Computed values

| compound | space group | case | method | remark | result |
|---|---|---|---|---|---|
| alpha-HgS | - | -0.75% uniaxial strain along [0001] | r2SCAN+D3(BJ) | - | energy relative to the unstrained structure 0.175 meV/atom; stress along the uniaxial loading direction (positive for tension) -0.285 GPa |
| In3AlS6 | #8 | +1.2% shear strain between [100] and [010] | CHGNet 0.3.0+D3(BJ) (machine-learned potential) | doubtful: the cells may differ in a second way, such as a distortion that only some of them made, so their differences needn't come from the stated change | energy relative to the unstrained structure -0.192 meV/atom; shear stress 0.050 GPa |
| KAg3ZrSe4 | #215 | +1.6% uniaxial strain along [110] | r2SCAN | - | energy relative to the unstrained structure 0.063 meV/atom; stress along the uniaxial loading direction (positive for tension) 0.043 GPa |
| Ag4Zn2Si2Se3S5 | P1 | +3% uniaxial strain along [100] | PBEsol | - | energy relative to the unstrained structure 5.231 meV/atom; stress along the uniaxial loading direction (positive for tension) 2.641 GPa |
| L12-ordered Au3Cu | - | -2% biaxial strain in the (110) plane | HSE06 | - | energy relative to the unstrained structure 6.623 meV/atom; average in-plane stress (tensile positive) -3.425 GPa |
| Ru2Ni | #164 | +1.6% biaxial strain in the (0001) plane | PET-OMat-S (machine-learned potential) | - | energy relative to the unstrained structure 10.95 meV/atom; average in-plane stress (tensile positive) 8.086 GPa |
| Rb2ZrCl2Br4 | C2/m | +1% uniaxial strain along [010] | r2SCAN | - | energy relative to the unstrained structure 0.244 meV/atom; stress along the uniaxial loading direction (positive for tension) 0.236 GPa |
| Ga2Te3 | I41md | +1.5% biaxial strain in the (001) plane | optPBE-vdW | - | energy relative to the unstrained structure 2.477 meV/atom; average in-plane stress (tensile positive) 0.743 GPa |
| 3R-WS2 | #160 | -2.4% uniaxial strain along [1-100], other dimensions held | GFN1-xTB (tight binding) | doubtful: it relaxed to a cell whose proportions differ from the given one's by over 8% | energy relative to the unstrained structure 6.705 meV/atom; stress along the uniaxial loading direction (positive for tension) -5.460 GPa |
| LiCa2PSe | P4/mmm | -4.5% biaxial strain in the (001) plane, other dimensions held | LAK | - | energy relative to the unstrained structure 52.58 meV/atom; average in-plane stress (tensile positive) -7.737 GPa |
| Ge7C | #38 | -0.8% biaxial strain in the (001) plane | HSE12 | - | energy relative to the unstrained structure 1.299 meV/atom; average in-plane stress (tensile positive) -1.355 GPa |
| BiSbSTeSe | #8 | +2% biaxial strain in the (100) plane, other dimensions held | r2SCAN+D4 | - | energy relative to the unstrained structure 6.033 meV/atom; average in-plane stress (tensile positive) 1.505 GPa |
| InGa5P5Sb | #156 | +2.4% biaxial strain in the (0001) plane | r2SCAN | - | energy relative to the unstrained structure 13.29 meV/atom; average in-plane stress (tensile positive) 3.761 GPa |
| BaAg2TiF8 | P2/m | -1.5% biaxial strain in the (100) plane | PBEsol+U | - | energy relative to the unstrained structure 2.167 meV/atom; average in-plane stress (tensile positive) -1.494 GPa |
| YHf2N3 | #164 | +2% uniaxial strain along [0001], other dimensions held | SevenNet-0 (machine-learned potential) | - | energy relative to the unstrained structure 4.796 meV/atom; stress along the uniaxial loading direction (positive for tension) 6.098 GPa |
| YZrF6 | Fm-3m | +1.5% uniaxial strain along [110], other dimensions held | PET-OMAD-S (machine-learned potential) | - | energy relative to the unstrained structure 1.603 meV/atom; stress along the uniaxial loading direction (positive for tension) 1.743 GPa |